DFT results

| crystal | system | theory | remark | Ru-O distance in the product between the atoms that were meant to bond [Å] |
|---|---|---|---|---|
| amorphous SiO2 with 4.1 OH per nm² | reaction Ru(chd)(CO)3 → Ru(chd)(CO)2* + CO (Ru(chd)(CO)3 = tricarbonyl(1,3-cyclohexadiene)ruthenium), 1.45 nm² cell | r²SCAN+rVV10 | one patch of a glass that a learned potential made; the slab has a lower form | 2.40 |